Simulation summary

Formula; Symmetry; Theory; Result
Ag2SiO3; P2_12_12_1, no. 19; G0W0 from r2SCAN; "G0W0 Fermi surface complexity factor for electrons 1; G0W0 electron effective mass along the lightest direction 0.42 m_e; G0W0 electron effective mass along the heaviest direction 0.55 m_e; assured N_v*K* for electrons from one-shot GW 1; assured G0W0 electron DOS effective mass 0.47 m_e"
Au2CdGeS4; Pna2_1, no. 33; G0W0 from r2SCAN; "G0W0 Fermi surface complexity factor for electrons 1.2; G0W0 electron effective mass along the lightest direction 0.58 m_e; G0W0 electron effective mass along the heaviest direction 0.83 m_e; assured N_v*K* for electrons from one-shot GW 0.9; assured G0W0 electron DOS effective mass 0.53 m_e"
Al2ZnGeN4; Pmn2_1, no. 31; G0W0 from r2SCAN; "G0W0 Fermi surface complexity factor for electrons 1; G0W0 electron effective mass along the lightest direction 0.26 m_e; G0W0 electron effective mass along the heaviest direction 0.27 m_e; assured N_v*K* for electrons from one-shot GW 1; assured G0W0 electron DOS effective mass 0.26 m_e"
Cd3TeSe2; Fdd2, no. 43; G0W0 from r2SCAN; "G0W0 Fermi surface complexity factor for electrons 0.9; G0W0 electron effective mass along the lightest direction 0.11 m_e; G0W0 electron effective mass along the heaviest direction 0.11 m_e; assured N_v*K* for electrons from one-shot GW 0.9; assured G0W0 electron DOS effective mass 0.11 m_e"
Rb3TeSe2; P-62m, no. 189; G0W0 from r2SCAN; "G0W0 Fermi surface complexity factor for electrons 47.4; G0W0 electron effective mass along the lightest direction 0.08 m_e; assured N_v*K* for electrons from one-shot GW 29.9; assured G0W0 electron DOS effective mass 2.20 m_e"